Computed values

LiBaBiI₆ (P312)
functional: GGA-PBEsol
elastic stiffness constant C44: 8.19 GPa
highest Gamma-point phonon wavenumber of the calculated cell: 220.1 cm-1
Poisson's ratio from the Hill-averaged bulk and shear moduli: 0.354
isotropic aggregate VP: 2.284 km s⁻¹
speed of sound (shear waves, polycrystal): 1.087 km s⁻¹
Debye temperature from elastic wave velocities: 104.8 K

MgNiO₃ (R3̄)
functional: GGA-PBEsol
elastic stiffness constant C44: 93.37 GPa
Poisson's ratio from the Hill-averaged bulk and shear moduli: 0.286
isotropic aggregate VP: 8.014 km s⁻¹
speed of sound (shear waves, polycrystal): 4.387 km s⁻¹
Debye temperature from elastic wave velocities: 692.4 K

α-AgGaO₂ (R3̄m)
functional: HSE06 hybrid DFT
elastic stiffness constant C44: 14.59 GPa
Poisson's ratio from the Hill-averaged bulk and shear moduli: 0.357

LiLuSe₂ (R3̄m)
functional: GGA-PBEsol
elastic stiffness constant C44: 24.03 GPa
Poisson's ratio from the Hill-averaged bulk and shear moduli: 0.231
isotropic aggregate VP: 3.657 km s⁻¹
speed of sound (shear waves, polycrystal): 2.164 km s⁻¹
Debye temperature from elastic wave velocities: 257.4 K